DFT results

Bi diffusion along the coincidence interface of Rh(111) with Ti-terminated TiN(111), matched at 16:13 surface cells, rotated by 13.9°, TiN strained by -0.4% and -0.4% | r²SCAN (remark: this method missed its lab check; an idealized interface) | segregation energy referenced to the solute's lowest-energy site in bulk Rh (negative values favor segregation): -0.44 eV